First-principles data

formula, space group, system, theory, share of Sn s at the bottom of a free layer's empty states [%], share of Sn p at the bottom of a free layer's empty states [%]
Sn4InKS10, C2/m, orbitals: In K S Sn, r²SCAN+rVV10, 36, 1